Computed values

| crystal | symmetry | case | theory | result |
|---|---|---|---|---|
| AsBiO4S4Ta2 | - | isolated sheet, on the lattice of BiPTa2O4S4 | GGA-PBEsol | mean distance to the nearest neighbour 2.105 Å; height between the outermost atoms 2.701 Å; mean distance from the As site to its 3 nearest neighbours 2.300 Å |
| TaWCo6 | P-6m2 | -3.6% biaxial strain in the (11-20) plane, other dimensions held | GGA-PBEsol | mean distance to the nearest neighbour 2.388 Å; shortest distance from Ta to its first shell of neighbours 2.462 Å; longest distance from Ta to its first shell of neighbours 2.532 Å |
| ordered FeGe0.25Si0.75 | #146 | +3% biaxial strain in the (0001) plane, other dimensions held | GGA-PBEsol | mean distance to the nearest neighbour 2.310 Å; shortest distance from Ge to its first shell of neighbours 2.315 Å; longest distance from Ge to its first shell of neighbours 2.848 Å |
| zircon gadolinium vanadate | - | +2% biaxial strain in the (001) plane, other dimensions held | GGA-PBE | mean distance to the nearest neighbour 1.848 Å; shortest distance from O to its first shell of neighbours 1.732 Å; longest distance from O to its first shell of neighbours 1.732 Å |
| HgPbS2 | #160 | on the lattice of PbCdS2 | DFT-LDA | mean distance to the nearest neighbour 2.575 Å; mean distance from the Hg site to its 4 nearest neighbours 2.517 Å |
| Fe6Ge6Sc | #191 | +0.75% shear strain between [1-100] and [11-20] | GGA-PBE | mean distance to the nearest neighbour 2.524 Å; shortest distance from Fe to its first shell of neighbours 2.486 Å; longest distance from Fe to its first shell of neighbours 2.650 Å |
| Pt5Al3 | Pbam | +2.4% biaxial strain in the (001) plane, other dimensions held | GGA-PBEsol | mean distance to the nearest neighbour 2.611 Å; shortest distance from Pt to its first shell of neighbours 2.582 Å; longest distance from Pt to its first shell of neighbours 3.345 Å |
| potassium iodide (KI) | #63 | on the lattice of TlI | rev-vdW-DF2 | mean distance to the nearest neighbour 3.405 Å; mean distance from the K site to its 9 nearest neighbours 3.653 Å |